Computed values

La₂Zn (Pnma, #62); DFT-r2SCAN; interband ε_2 at 0.5 eV: 93; interband ε_2 at 0.75 eV: 75; interband ε_2 at 1 eV: 51; interband ε_2 at 1.25 eV: 43; interband ε_2 at 1.5 eV: 36; interband ε_2 at 2 eV: 26
CrMn₂NSb (P4/mmm, #123); DFT-r2SCAN; interband ε_2 at 0.5 eV: 41; interband ε_2 at 0.75 eV: 21; interband ε_2 at 1 eV: 22; interband ε_2 at 1.25 eV: 20; interband ε_2 at 1.5 eV: 19; interband ε_2 at 2 eV: 24
AsPd₂Pt (Cmcm, #63); DFT-r2SCAN; interband ε_2 at 3 eV: 12; interband ε_2 at 5 eV: 8.0
CuRh₂Sn (P4/mmm, #123); DFT-r2SCAN; interband ε_2 at 0.5 eV: 37; interband ε_2 at 0.75 eV: 28; interband ε_2 at 1 eV: 32; interband ε_2 at 1.25 eV: 29; interband ε_2 at 1.5 eV: 26; interband ε_2 at 2 eV: 20